Calculated properties

The (100) surface of CaRh2GeP (I4mm) (8.0 Å film) was studied in MS0 (remark: doubtful: it includes the strain energy of another functional's geometry), where its E_surf equals 1.44 J m-2. A neutral Ga vacancy (next to 2 Ga and 4 Zn) in Zn3Ga5 (R-3m) (32-atom cell) was studied in r²SCAN, where its density of states N(E) averaged over approximately EF ± 0.4 eV equals 0.334 states/eV per atom. Within r2SCAN+rVV10, gold substituting for nickel (Au(Ni)) (site 7 of 7) in IrNi7GeSi7 (Pm) (1 in 14) is found to have a substitution energy E_sub of 1.58 eV. Within HSE06, the rubidium lithium indium chloride RbLi2InCl6 (R-3) is found to have a volume of 28.3 Å3/atom.